Computed values

La₆Sb₂Bi₃As in C2, No. 5
functional: r²SCAN+SOC
remark: doubtful: it includes the strain energy of another functional's geometry
energy relative to the composition-weighted average of La₃SbAs₂ and La₃SbBi₂ in their Immm forms: 9.288 meV per atom